First-principles data

## LaPd2Ag [Pmmn]
r2SCAN meta-GGA results
imaginary part of the interband dielectric function at 0.5 eV: 44
imaginary part of the interband dielectric function at 0.75 eV: 33
imaginary part of the interband dielectric function at 1 eV: 26
imaginary part of the interband dielectric function at 1.25 eV: 20
imaginary part of the interband dielectric function at 1.5 eV: 16
imaginary part of the interband dielectric function at 2 eV: 13

## Zr2GeTe [R3m]
r2SCAN meta-GGA results
imaginary part of the interband dielectric function at 3 eV: 14
imaginary part of the interband dielectric function at 5 eV: 7.9

## Pd3PtCu2 [Cmmm]
r2SCAN meta-GGA results
imaginary part of the interband dielectric function at 0.5 eV: 94
imaginary part of the interband dielectric function at 0.75 eV: 80
imaginary part of the interband dielectric function at 1 eV: 50
imaginary part of the interband dielectric function at 1.25 eV: 38
imaginary part of the interband dielectric function at 1.5 eV: 29
imaginary part of the interband dielectric function at 2 eV: 18

## Sr2CoFeO6 [Cmmm]
r²SCAN+U results
imaginary part of the interband dielectric function at 0.5 eV: 13
imaginary part of the interband dielectric function at 0.75 eV: 7.1
imaginary part of the interband dielectric function at 1 eV: 8.6
imaginary part of the interband dielectric function at 1.25 eV: 11
imaginary part of the interband dielectric function at 1.5 eV: 8.4
imaginary part of the interband dielectric function at 2 eV: 8.6

## YPtCuGe2 [I-4m2]
r2SCAN meta-GGA results
imaginary part of the interband dielectric function at 3 eV: 12
imaginary part of the interband dielectric function at 5 eV: 8.3

## HfNb5Mo6 [Immm]
r2SCAN meta-GGA results
imaginary part of the interband dielectric function at 0.5 eV: 76
imaginary part of the interband dielectric function at 0.75 eV: 41
imaginary part of the interband dielectric function at 1 eV: 31
imaginary part of the interband dielectric function at 1.25 eV: 29
imaginary part of the interband dielectric function at 1.5 eV: 19
imaginary part of the interband dielectric function at 2 eV: 19

## CeNiSnH [Pnma]
r2SCAN meta-GGA results
imaginary part of the interband dielectric function at 3 eV: 12
imaginary part of the interband dielectric function at 5 eV: 8.5

## Pd9Cu2Sn [P4/mmm]
r2SCAN meta-GGA results
imaginary part of the interband dielectric function at 0.5 eV: 187
imaginary part of the interband dielectric function at 0.75 eV: 74
imaginary part of the interband dielectric function at 1 eV: 42
imaginary part of the interband dielectric function at 1.25 eV: 32
imaginary part of the interband dielectric function at 1.5 eV: 26
imaginary part of the interband dielectric function at 2 eV: 17